Ni4Al5 [I4/mmm]; r²SCAN; magnetization M 0.00 Bohr magnetons per atom
ScIr3B [Pm-3m]; PBEsol; magnetization M 0.00 Bohr magnetons per atom
Ca2IrSi [R3m]; r2SCAN+rVV10; lowest energy change on exchanging the positions of two dissimilar atoms 1.36 eV
rhombohedral La₃BiO₆ (lanthanum bismuth oxide) [R-3], (0001) facet; band alignment in G0W0 (on r2SCAN's bands); ionisation potential of the most stable crystal face from one-shot GW 4.55 eV; electron affinity χ at the G_0W_0 level 0.11 eV
tetragonal ZnIn₂SnN₄ (zinc indium tin nitride) [I-4]; r2SCAN+rVV10; magnetization M 0.00 Bohr magnetons per atom
cubic K₄Li₄Mo₃Se₇ (potassium lithium molybdenum selenide) [Fm-3m]; r²SCAN; magnetization M 0.00 Bohr magnetons per atom
hexagonal Tl₂OsO₅ (thallium osmium oxide) [P6₃/m]; PBEsol; G 11 GPa; modulus of elasticity in tension 28 GPa
hexagonal Ta₃GaC₂ (tantalum gallium carbide) [P6₃/mmc]; r²SCAN; crystal density 13.44 g/cm3; formation energy ΔEcp relative to the most competing phases -7 meV atom⁻¹; crystal binding energy relative to isolated atoms 7.63 eV per atom; N(EF) 0.08 per eV per atom
KZr2O3 [P63/mmc]; r²SCAN; magnetization M 0.00 Bohr magnetons per atom
GaCrO3 [C2/m]; HSE06; computed Eg (direct) 4.56 eV; crystal density 5.35 g/cm3; formation energy ΔEcp relative to the most competing phases -10 meV atom⁻¹
trigonal NaCaAlTeO₆ [P312]; r2SCAN+rVV10; G 79 GPa; modulus of elasticity in tension 198 GPa
monoclinic Hg₄Cd₅ZnTe₂S₈ [C2]; r2SCAN+rVV10; mean atomic volume 26.2 Å^3/atom
tetragonal Zn₃GeAs₂S₂(114) slab [P-4m2]; r²SCAN; ionization potential 5.48 eV
triclinic SrBi₇V₈O₃₂ (strontium bismuth vanadium oxide) [P1], nonmagnetic calculation; r²SCAN; heat of formation -2.17 eV per atom
SrNiIrGaGe [P4/nmm], (100) surface; r²SCAN; r2SCAN energy change on adsorption of CH₄ without dissociation -0.18 eV
Si [C2/m]; r²SCAN; heat of formation 0.10 eV per atom
monoclinic Hf₆Hg₄Bi₂N₃ (hafnium mercury bismuth nitride) [C2/m]; r²SCAN; heat of formation -0.77 eV per atom
triclinic Ti₁₆Ge₈O₄₇Te [P1]; HSE06; mean atomic volume 19.9 Å^3/atom
WMo3N4 [Cmc21]; r²SCAN; magnetization M 0.00 Bohr magnetons per atom
CdBeTe2 [P-4m2]; r2SCAN+rVV10; crystal density 5.57 g/cm3; crystal binding energy relative to isolated atoms 2.99 eV per atom
monoclinic Cu₂Te₃ (copper telluride) [C2/m], (113) facet; rev-vdW-DF2; vacuum work function 4.97 eV
monoclinic ZnAl₂Te₂Se₂(001) slab [C2]; r2SCAN+rVV10; ionization potential 5.70 eV
monoclinic sodium nitrate [P2₁/m]; r2SCAN+rVV10; magnetization M 0.00 Bohr magnetons per atom
Ga32As31 [P-43m]; r2SCAN+rVV10; heat of formation -0.39 eV per atom
Sc3Rh2Au2 [I4/mmm], (112) surface; r²SCAN; vacuum work function 3.94 eV
monoclinic Cu₆P₂Se₅S₃ [Pm]; r²SCAN; crystal density 5.08 g/cm3; formation energy ΔEcp relative to the most competing phases 1 meV atom⁻¹
beta1-trinickel silicide; r²SCAN; mean atomic volume 10.4 Å^3/atom
orthorhombic intermetallic WNiPt [Ama2]; r²SCAN; G 102 GPa; modulus of elasticity in tension 274 GPa
monoclinic calcium pyroantimonate [P2₁]; HSE06; heat of formation -2.07 eV per atom
orthorhombic VReN₃ (vanadium rhenium nitride) [Cmcm]; r²SCAN; magnetization M 0.20 Bohr magnetons per atom
trigonal Hf₉N₄S₈ [P-3m1]; OFR2; heat of formation -1.71 eV per atom
monoclinic Mg₉Zn₂GaSe₁₂ (magnesium zinc gallium selenide) [Cm], (010) facet; r²SCAN; E_surf 0.48 J/m^2